- cubic yttrium sesquioxide [Ia-3], Ge dopant on an Y site (Ge_{Y}), charge +1, on the Y site with 6 O at 2.25 to 2.33 Å, atom: Y with 6 O at 2.21 to 2.54 Å, 4.0 Å from the defect: PBEsol ΔSCF on r2SCAN geometries (remark: such values missed their lab check, which had only other elements) Y 3d binding energy shift with respect to the corresponding site in the pristine bulk 0.53 eV, Y 3d core-level binding energy shift relative to the average over Y sites in the perfect crystal 0.51 eV
- monoclinic hafnium(IV) oxide [P21/c], H-Y pair (H_{i}–Y_{Hf}), charge 0, atom: Y with 7 O at 2.15 to 2.35 Å and 1 H at 2.71 Å, part of the defect: HSE06 ΔSCF on r2SCAN geometries (remark: such values missed their lab check, which had only other elements) ΔEB(Y 3d) relative to Y_Hf (q = -1) 0.45 eV
- amorphous Y2O3 on amorphous SiO2, Y atom (bonded to 6 O at 2.17 to 2.42 Å; 5.1 Å into the amorphous Y2O3 from the interface) in a stack: HSE06 ΔSCF (remark: atoms' shifts narrowly missed their lab check; one small model of the interface) Y 3d chemical shift from the average binding energy in the bulk-like region of the amorphous Y2O3 0.02 eV
- monoclinic hafnium zirconate [Pc], Y dopant on a Zr site (Y_{Zr}), polar orthorhombic phase, Hf and Zr in alternate (001) planes, charge -1, atom: Y with 7 O at 2.15 to 2.35 Å, part of the defect: r2SCAN ΔSCF (remark: such values missed their lab check, which had only other elements) ΔEB(Y 3d) relative to Y_Hf (q = -1) 0.02 eV, Y 3d initial-state CLS vs. Y_Hf (q = -1) 0.01 eV, final-state screening term in ΔEB(Y 3d) relative to Y_Hf(q = -1) 0.01 eV